Computed values

crystal & symmetry & system & functional & remark & result \\
\hline
sapphire (Al$_2$O$_3$) & - & W on the Al site, spin magnetic moments of 2 and 1 μB in charge states -1 and -2, respectively & DD-r2SCAN & one charge is never the lowest (negative U); a lower state was found; such values missed their lab check & emission FWHM at 0 K for hole capture in charge state -2 0.65 eV \\
In$_2$O$_3$ with an amorphous structure & - & O atom (bonded to 3 In; to 4 In without the defect; 3.16 Å from the defect) at interstitial H (charge +1; as a hydroxyl; nearest metals In at 2.6 Å, In at 2.7 Å, In at 2.7 Å, In at 2.9 Å and In at 2.9 Å) & r2SCAN & such values missed their lab check; a learned potential made the glass & ¹⁷O quadrupole coupling C_Q (eQV_zz/h) 5.31 MHz; EFG asymmetry parameter η 0.24 \\
GaSb-I & - & O on the Sb site, defect charge +1, point group C3v & r2SCAN & - & average distance between the defect O and its 3 neighbouring Ga atoms in a supercell of 64 lattice sites sampled at a single k-point 2.026 Å; total spin magnetic moment 0 μ_B \\
dissociation of adsorbed Ni(CH$_2$CHCH$_2$)$_2$ into adsorbed Ni(CH$_2$CHCH$_2$) and CH$_2$CHCH$_2$ on the Si-terminated NiSi$_2$(111) surface precovered with 15.6 silicon atoms per nm² & - & surface cell area 1.15 nm² & harmonic transition-state theory on rev-vdW-DF2 & this method missed its lab check on clean surfaces' barriers; may be too fast, as any rise to the separated fragments isn't counted & log10 k$_{fwd}$ (s⁻¹) at 200 °C 11.8; log10 k$_{fwd}$ (s⁻¹) at 300 °C 12.0; log10 k$_{fwd}$ (s⁻¹) at 400 °C 12.2; common logarithm of the reaction probability per molecule striking the surface from the gas at 300 °C 0.0 \\
a bilayer of H-WSeTe (Te-W-Se from the bottom) on H-WSeTe (Se-W-Te from the bottom) in AbA BcB stacking & - & sites lettered from the bottom, anions in capitals & rev-vdW-DF2 with spin-orbit coupling & not checked against measurements & VBM at K relative to the vacuum level above -5.261 eV; contribution of layer 1 from the bottom to the valence band maximum 3 %; contribution of layer 2 from the bottom to the valence band maximum 97 %; CBM energy at 0.58 of the distance from Γ to K, referenced to the top-surface vacuum level -4.333 eV; CBM weight on layer 1 from the bottom 61 %; CBM weight on layer 2 from the bottom 39 % \\
diamond-cubic Ge & Fd$\bar{3}$m & pair made of an interstitial O atom and N at a substitutional site, q=-1, site symmetry C1, expt. lattice & HSE06 & - & average distance between the defect O and its 2 neighbouring Ge atoms in a supercell of 64 lattice sites sampled at a single k-point 1.766 Å; average distance between the defect N and its 3 neighbouring Ge atoms in a supercell of 64 lattice sites sampled at a single k-point 1.911 Å \\
elementary step MoCl$_5$* → MoCl$_4$* + Cl* on tetragonal MoSi$_2$(112) (Si termination) with CH$_3$ pre-adsorbed at 6.5 per nm² & - & surface cell area 1.24 nm² & RPBE//rev-vdW-DF2 & the surface itself rearranges; includes a transfer of charge that depends on the cell, and is probably overstated; it may split as it lands; the layer has a lower arrangement that the search missed; may include a further rebuilding of the surface & barrier height from the adsorbed reactant to the transition state 0.73 eV \\
monoclinic ZrO2 & P21/c & Nb on Zr's site next to Sr on Zr's site, charge -2, spin 1/2, about C1 symmetry & PBEsol on HSE06 geometries & - & sum of Nb atomic spin populations 0.62 electrons; sum of O atomic spin populations 0.24 electrons; sum of Sr atomic spin populations 0.00 electrons; sum of Zr atomic spin populations 0.14 electrons \\
distorted cubic TaN(100) without adsorbates & - & O atom (in OS; bonded to S, and to Ta of the surface) of reacted SOCl2 (split into OS (on Ta) and 2 × Cl (on Ta)), surface coverage 0.65 nm⁻² & RPBE ΔSCF on r2SCAN+rVV10 geometries & not checked against measurements; the thin slab distorts; the surface is metastable, as it has a lower form; the slab is probably too thin, so it may be 0.4 eV off; other products may be lower & O 1s BE shift (after adding the work function of the surface without adsorbates, reference: O attached to S in SOCl$_2$ vapor) -5.07 eV \\
ZnInGaO$_4$ & R3m & vanadium on the In site, ordered model, q = +2, n$_{def}$ = 1×10²⁰ cm⁻³, without phonon-carrier scattering & HSE06 (partly with r2SCAN force constants) + T-matrix and Boltzmann transport & the same calculation in r2SCAN missed its lab check on dopants that give free carriers; the defect's scattering is probably a little low; the change in the bonds probably reaches beyond the atoms calculated; the real, disordered material conducts heat much less well & mean phonon-defect scattering rate τ⁻¹ at 1 THz from the force-constant perturbation V$_K$ alone 1.3 ns⁻¹; mean phonon-defect scattering rate τ⁻¹ at 1.5 THz from the force-constant perturbation V$_K$ alone 9.2 ns⁻¹ \\
(0001) face of beta-Si$_3$N$_4$ carrying 6.0 NH$_2$ sites and 6.0 NH sites per nm² & - & band of the less bonded N-H stretch of hydrogen-bonded NH2 bonded to Hf and Si (one mode per cell) at the reacting site after the step N-H* + HfCl4 → N-HfCl3* + HCl, cell area 1.5 nm² & rev-vdW-DF2 & not checked against measurements; the product may have lower forms & infrared intensity I$_⊥$ (per cell, field perpendicular to the surface plane) 0.3 km/mol \\
Si0.5Ge0.5(100)-(2×1), with one H on each dimer atom & - & etch step (*Ge)(*Si)(*SiH)Ge(OH) + H2O(g) → (*Ge)(*Si)Ge(OH)2 + *SiH2 (H2O breaking the Ge-Si dimer bond), at the Ge that starts bonded to O at 1.81, Si at 2.40, Si at 2.48 and Ge at 2.45 Å, whose 2.48 Å bond breaks, 1.22 nm² cell & transition-state theory on HSE06-D3(BJ)//r2SCAN+rVV10 with a ωB97M-V cluster correction & r2SCAN+rVV10 missed its lab check on barriers; one random arrangement of the alloy & log10 of the forward rate per vacant site (s⁻¹) from the gas at a reactant partial pressure of 1 Torr and 25 °C -15.6; log10 of the forward rate per vacant site (s⁻¹) from the gas at a reactant partial pressure of 1 Torr and 250 °C -8.0; log10 of the forward rate per vacant site (s⁻¹) from the gas at a reactant partial pressure of 1 Torr and 600 °C -3.7; common logarithm of the rate coefficient in s⁻¹ for crossing the barrier from the adsorbed state at 25 °C -12.7; common logarithm of the rate coefficient in s⁻¹ for crossing the barrier from the adsorbed state at 250 °C -2.2; common logarithm of the rate coefficient in s⁻¹ for crossing the barrier from the adsorbed state at 600 °C 3.4 \\
β-PbF2(111) & - & reaction Pb* + F* + SiH4(g) → PbH* + SiH3F(g) at a top Pb atom (originally bonded to 7 F), 1.35 nm² cell & rev-vdW-DF2//r2SCAN+rVV10 & not checked against measurements; may include a rearrangement of the surface & reaction energy ΔE for taking up the ligand 1.13 eV \\
H atom transfer from adsorbed HN(CH$_3$)$_2$ to the Al-terminated Ni$_2$Al$_3$(10$\bar{1}$1) surface, leaving N(CH$_3$)$_2$* & - & - & harmonic transition-state theory on RPBE//rev-vdW-DF2 & - & log10 k$_{fwd}$ (s⁻¹) at 200 °C 6.6; log10 k$_{fwd}$ (s⁻¹) at 300 °C 7.8; log10 k$_{fwd}$ (s⁻¹) at 400 °C 8.6; log10 of the reverse rate constant in s⁻¹ at 300 °C, per site at unit coverages 1.6; common logarithm of the reaction probability per molecule striking the surface from the gas at 300 °C -4.1 \\
an extra F atom in amorphous Ru37Ta37N26 & - & in one cell, at the most stable site, with nearby atoms Ta 2.16, Ta 2.19, Ta 2.59 Å away & r2SCAN & a most stable site has a host atom moved to another place, and a lower one may have been missed; a learned potential made the glass & q$_{Bader}$(F) -0.79 e; estimated fluorine partial volume v_F 7.1 Å3; max. host atom displacement (N moves most) 2.06 Å \\
TiN & Fm$\bar{3}$m & random distribution of B on the N sublattice, 24% of N sites, equivalent to 12.0 per 100 total lattice sites, no thermal vibrations, isotropic average & LDA + Kubo-Greenwood on PBEsol geometries & - & ρ$_0$ 30.9 μΩ·cm; concentration-normalised residual resistivity of the defects 2.6 μΩ cm per % of sites \\
hexagonal La$_2$O$_3$ & P$\bar{3}$m1 & pair made of Y on the La site and N on the O site, charge 0, spin 1/2, on the O site with 6 La at a mean 2.73 Å, about Cs symmetry, nucleus: O with 4 La at 2.36 to 2.45 Å, 5.01 Å from the atom with the most spin, mean of 2 alike & r2SCAN on HSE06 geometries & in a test radical the isotropic part was over 25% off the all-electron value & isotropic hyperfine interaction with the oxygen-17 nucleus -2.71 MHz; ¹⁷O anisotropic hfi parameter (A∥ − a)/2 -1.44 MHz \\
Ni$_2$Si & Pnma & interstitial S diffusion, 2D migration within the (001) plane, highest saddle point, S with 4 Ni + 2 Si neighbours, host Si relaxed off-site & r2SCAN & - & S Bader charge -0.99 e; S Bader volume 13.5 Å3 \\
gaseous Fe2(hmds)2(NHtBu)2 & - & from the crystal, s.g. P21/c, 2 f.u./primitive cell, disorder removed (ordered model) & rev-vdW-DF2 & the crystal's bond lengths may be wrong, to judge by measurements & permanent dipole moment 0.00 D; ⟨Fe–N⟩ 1.943 Å; average distance between bridged Fe atoms 2.448 Å \\
bare MgO(100) & - & ordered monolayer of the thiol C4H10S (R-SH → RS* + H*, R = butyl, H* on a surface anion), 3.79 molecules per nm², 1 per cell & optB88-vdW on rev-vdW-DF2 geometries & this kind of calculation missed its lab check; such changes were mostly too negative; protons moved, so the layer isn't quite the equation's product & surface-dipole contribution to the work function change on coating (vacuum-level step, no band bending) -1.03 eV \\
interstitial H near the orthorhombic HfO$_2$(100)/amorphous Al$_2$O$_3$ interface & - & host a-Al$_2$O$_3$, depth from interface 1: 0.2 Å, bonded neighbors: 1 O at q = +1, 2 Al at q = -1 & TASK & one site in one model; shallow levels aren't counted; its depth differs with its charge & stable charge state with the Fermi level at the VBM of orthorhombic HfO$_2$ 1 e; stable charge state with the Fermi level at the CBM of orthorhombic HfO$_2$ -1 e \\
ordinary carbon-carbon bond near the boundary between SiO$_2$ and the polar faces of the 4H polytype of SiC (model 4) & - & 1.1 Å into the 4H-SiC from interface 1, the Si face, (0001), of 4H-SiC against SiO2, total charge 0, reaction: C-C + H2S → C-SH + H-C & HSE06 & one path at one site in one model; an end point may not be fully relaxed; the path dips below its end; not checked against measurements & reaction energy (negative = exothermic) 1.37 eV \\
amorphous Ga-Zn oxide (Ga:Zn = 1:1) & - & O atom (bonded to 2 Ga and 2 Zn; 3.93 Å from the defect) at interstitial H (charge -1; as H on metal; nearest metals Zn at 1.6 Å, Zn at 1.8 Å, Ga at 3.1 Å, Ga at 3.2 Å and Zn at 3.3 Å) & HSE06 on r2SCAN geometries & such values missed their lab check; a learned potential made the glass; usually not the lowest form at this charge & ¹⁷O quadrupole coupling C_Q (eQV_zz/h) 3.40 MHz \\
short-circuited metal-insulator-metal stack (metal: Pt(111), insulator: wurtzite AlN(0001)) & - & 8 cation planes thick, fcc Pt strained to fit the film, abrupt single-domain model, with 1/3 H added for each outermost cation at its top interface, polarized toward the top interface & HSE06 band edges on the r2SCAN+rVV10 line-up & this method missed its lab check; an electrode reconstructed & n-type SBH (polarization away from the interface) 3.59 eV; E$_C$ − E$_F$ at the interface that the polarisation points towards 3.47 eV; hole barrier Φ$_h$ at the interface with negative bound polarization charge 2.07 eV; hole SBH at the interface on the head side of the polarization vector 2.19 eV \\
amorphous Ga-Zn-O with Ga:Zn = 1:2 & - & O atom (bonded to 1 Ga and 3 Zn; 3.38 Å from the defect) at an O vacancy (charge 0; the missing O was bonded to 3 Ga; nearest metals Ga at 1.4 Å, Ga at 1.7 Å, Ga at 2.4 Å, Zn at 3.4 Å and Zn at 3.7 Å) & LAK on r2SCAN geometries & such values missed their lab check; a learned potential made the glass; includes a lasting rearrangement of the glass; the sign means little, as η is near 1 & ¹⁷O quadrupole coupling C_Q (eQV_zz/h) 3.20 MHz \\
amorphous indium gallium zinc oxide with an atomic ratio of In:Ga:Zn = 2:1:1 & - & O atom (neighbours In at 2.00 Å (which has 4 O), In at 2.08 Å (6 O), In at 2.14 Å (4 O); 3.24 Å from the defect) at an O vacancy holding one H (charge -1; as H on metal; the missing O was bonded to 3 In and 1 Zn; nearest metals Zn at 1.7 Å, In at 1.9 Å, In at 2.0 Å, In at 2.4 Å and Ga at 3.7 Å) & LAK ΔSCF on r2SCAN geometries & not checked against measurements; a learned potential made the glass; it may ionize in a larger cell; metals trap two of the electrons, and in HSE06 such forms are almost never as stable as charge +1; without the cell's charged background, about 0.2 eV higher per unit of positive charge & O 1s core-level shift (CLS) from the mean O binding energy in the pristine film -1.02 eV \\
SrTiO$_3$ in the cubic Pm-3m structure with 1.23% of the O atoms replaced by Cl (6.2×10²⁰ cm⁻³) & - & periodic dopants in the neutral charge state, lattice vectors of the r2SCAN-relaxed undoped host, spin-orbit effects omitted & r2SCAN & not checked against measurements; forms that distort the whole host were lower & electron Fermi energy (E$_F$ − E$_c$) with the donors replaced by host atoms and their electrons compensated by jellium 0.112 eV \\
amorphous indium gallium zinc oxide with an atomic ratio of In:Ga:Zn = 3:2:1 & - & O atom (of a hydroxyl; neighbours In at 2.09 Å (which has 5 O), In at 2.19 Å (6 O); H at 0.985 Å; 0.98 Å from the defect) at interstitial H (charge +1; as a hydroxyl; nearest metals In at 2.5 Å, In at 2.7 Å, In at 2.7 Å, In at 2.9 Å and Ga at 2.9 Å) & LAK with a full core hole on r2SCAN geometries & such values missed their lab check; a learned potential made the glass & O K-edge absorption onset shift relative to the same atom without the defect 2.05 eV; shift in the center of gravity of the O K-edge absorption relative to the same atom without the defect 0.66 eV \\
alpha-Ga$_2$O$_3$ & R$\bar{3}$c & Co on the Ga site, best-case growth conditions for incorporation, μ_Co = -1.77 eV and μ_Ga = -3.53 eV with the elemental standard states as zero & r2SCAN with HSE06 band edges & not checked against measurements & E$_{form}$ at the VBM (q = +2) -1.94 eV; E$_{form}$ at the VBM (q = +1) -1.11 eV; E$_{form}$ at the VBM (q = 0) 0.42 eV; E$_{form}$ at the VBM (q = -1) 3.73 eV; defect formation enthalpy with the Fermi energy at midgap 0.42 eV \\
zinc-blende InP & - & interstitial Cl diffusion, path: the lowest for long-range travel, charge -1 & HSE06 & - & activation barrier for hopping 0.90 eV \\
Zn$_2$SnO$_4$ (P$_{4122}$) doped to 1.5×10²¹ cm⁻³ with F on the O sublattice (3.12% of sites) & - & periodic array of neutral dopants, site beside 3 Zn and 1 Sn, at the undoped r2SCAN lattice, site symmetry 1, no SOC & HSE06 on r2SCAN geometries & not checked against measurements; another form is close in energy, and other methods may prefer it & folding-corrected band slope dE/dk at the Fermi surface relative to the undoped band's 1.01; spectral weight of the unfolded band at the Fermi surface 98 %; F-projected weight of the band at E$_F$ 1.2 %; contribution of the replaced host atom to the band at the Fermi surface before doping 1.6 % \\
the gas-phase dissociative electron attachment e⁻ + Co(NH2)(iPr-amd) → Co(NH2) + iPr-amd⁻ & - & iPr-amd: N,N'-diisopropylacetamidinato & B2GP-PLYP-D3(BJ)//ωB97X-D3(BJ) & not checked against measurements & thermochemical reaction threshold ΔE(0 K) 2.39 eV \\